wurtzite AlN, Mo at the Al position, charge -1, spin 2, about C1 symmetry, nucleus: Al with 4 N at 1.82 to 1.90 Å, 3.19 Å from the atom with the most spin by DFT-HSE06 => ²⁷Al quadrupolar coupling constant -4.82 MHz, EFG asymmetry parameter η 0.35, Voronoi atomic spin population ρ 0.036 electrons, l = 0 projected spin population in the atom's PAW sphere 0.003 electrons, net p-electron spin within the atom's projector augmented-wave sphere 0.006 electrons, d-projected spin magnetization within the atom's PAW sphere 0.006 electrons
θ-Al₂O₃, complex formed by Hf at the Al position and a vacant Al site, charge -1, spin 1/2, on the Al site with 4 O at a mean 1.77 Å and the Al site with 6 O at a mean 1.93 Å, about Cs symmetry, nucleus: Al with 4 O at 1.75 to 1.80 Å, 3.13 Å from the atom with the most spin, mean of 2 alike by r2SCAN on HSE06 geometries => ²⁷Al quadrupolar coupling constant 5.44 MHz, Voronoi atomic spin population ρ -0.001 electrons
HfSiO₄ (I4₁/amd, no. 141), complex formed by Al at the Si position and Si on the Hf site, charge -2, spin 1/2, about C1 symmetry, nucleus: Al with 4 O at 1.72 to 1.75 Å, part of the defect, 3.34 Å from the atom with the most spin by r2SCAN on HSE06 geometries => ²⁷Al quadrupolar coupling constant -8.84 MHz, Voronoi atomic spin population ρ 0.001 electrons
monoclinic HfO₂, complex formed by Al at the Hf position and Nb at the Hf position, charge +1, spin 1/2, about C1 symmetry, nucleus: Al with 6 O at 1.84 to 2.09 Å, part of the defect, 2.07 Å from the atom with the most spin by r2SCAN on HSE06 geometries (remark: a lower, rearranged state exists; the sign means little, as η is near 1) => ²⁷Al quadrupolar coupling constant -5.61 MHz